DFT results

Sm4Co3Ga16 [P4/mmm]
functional: r2SCAN
worst-axis ρ0λ: 103 ×10⁻¹⁶ Ω m²

TaW2Mo [Imm2]
functional: r2SCAN
worst-axis ρ0λ: 11.7 ×10⁻¹⁶ Ω m²

CaPt2Ga2 [P4/nmm]
functional: r2SCAN
worst-axis ρ0λ: 26.4 ×10⁻¹⁶ Ω m²

CeNi5Si2 [Immm]
functional: r2SCAN
worst-axis ρ0λ: 21.6 ×10⁻¹⁶ Ω m²

Hf3NbZn4 [P4/mmm]
functional: r2SCAN
worst-axis ρ0λ: 54.6 ×10⁻¹⁶ Ω m²

Sc2RhZn [Pmma]
functional: r2SCAN
worst-axis ρ0λ: 21.3 ×10⁻¹⁶ Ω m²

Ni3Mn(PO4)4 [Pm]
functional: r2SCAN+U
worst-axis ρ0λ: 359 ×10⁻¹⁶ Ω m²
transport spin polarisation: 100 %

Mg8CuAu2 [Immm]
functional: r2SCAN
worst-axis ρ0λ: 14.9 ×10⁻¹⁶ Ω m²

CuSc7S5 [Cmcm]
functional: r2SCAN
worst-axis ρ0λ: 30.4 ×10⁻¹⁶ Ω m²

BaLa(BO3)2 [R-3]
functional: r2SCAN
worst-axis ρ0λ: 95.0 ×10⁻¹⁶ Ω m²
transport spin polarisation: -100 %

MgNi2Sn4 [R-3m]
functional: r2SCAN
worst-axis ρ0λ: 24.9 ×10⁻¹⁶ Ω m²

CaEuPBr [R3m]
functional: r2SCAN+rVV10
worst-axis ρ0λ: 551 ×10⁻¹⁶ Ω m²
transport spin polarisation: 100 %